According to r2SCAN+rVV10, a neutral Ga atom on In's site in clean InN(0001) with a 2×2 In-adatom reconstruction (1.30 nm² cell) (remark: this method missed its lab check; its electronic state is in doubt) has a segregation energy from the fifth atomic layer to an adatom's place (negative if favourable) of 0.97 eV, a segregation energy from the fifth atomic layer to the top atomic layer (a threefold site) (negative if favourable) of 0.08 eV and a segregation energy from the fifth to the third atomic layer (negative if favorable) of 0.01 eV.

According to HSE06-D3(BJ)//r2SCAN+rVV10, a neutral Ca atom on Ga's site in clean GaN(0001) with a 2×2 Ga-adatom reconstruction (1.05 nm² cell) (remark: r2SCAN+rVV10 missed its lab check; includes a rearrangement of the surface; the dopant has lost some of that site's bonds; the polar slab has an unscreened field) has a segregation energy from the fifth atomic layer to an adatom's place (negative if favourable) of -0.08 eV.